{"compound": "acac ligand detachment from Rh(acac)3* to give Rh(acac)2* + acac* on Rh(111) with Al preadsorbed at 11.4 × 10¹⁴ atoms/cm²", "system": "1.57 nm² cell, acac: acetylacetonate", "method": "harmonic transition-state theory on RPBE//rev-vdW-DF2", "remark": "the surface itself rearranges; the layer has a lower arrangement that the search missed; the barrier may be far too high, as the path may not begin at the reactant's lowest pose; the search may have missed a lower arrangement of the layer; the path may rise further; only an estimate, as no saddle converged; may be too fast, as any rise to the separated fragments isn't counted; further bonds break past the saddle", "lg(k_fwd/s⁻¹) at 200 °C": 4.2, "lg(k_fwd/s⁻¹) at 300 °C": 6.3, "lg(k_fwd/s⁻¹) at 400 °C": 7.7}
{"compound": "amorphous indium-gallium oxide (1:1 In:Ga)", "system": "O atom (bonded to 1 In and 3 Ga; 3.27 Å from the defect) at an O vacancy with one H 3.4 Å away (charge -1; as H on metal; the missing O was bonded to 3 In and 1 Ga; the metals nearest to the vacant site are In at 1.5 Å, In at 2.0 Å, Ga at 2.2 Å, In at 3.3 Å and Ga at 3.6 Å)", "method": "DFT-r2SCAN", "remark": "such values missed their lab check; a learned potential made the glass; metals trap two of the electrons, and in HSE06 such forms are almost never as stable as charge +1", "NQCC C_Q for ¹⁷O [MHz]": 3.45, "quadrupole asymmetry parameter η": 0.34}
{"compound": "ordered Hf0.5Zr0.5O2", "space_group": "Pc", "system": "vacant oxygen site next to tungsten replacing hafnium, polar orthorhombic phase, Hf and Zr in alternate (001) planes, charge +3, spin 1/2, on the O site with 2 Hf and 2 Zr at a mean 2.19 Å, about C1 symmetry, nucleus: Zr with 7 O at 2.03 to 2.32 Å, 3.4 Å from the atom with the most spin", "method": "DFT-HSE06", "remark": "hardly checked against measurements for such a metal; the isotropic part lacks core polarization", "axial hyperfine parameter b of ⁹¹Zr (defined by A∥ = a + 2b) [MHz]": -1.48}
{"compound": "Au", "system": "gold-vacancy-assisted migration of gold-site niobium, path: the lowest for long-range travel", "method": "DFT-PBEsol", "E_mig [eV]": 1.74}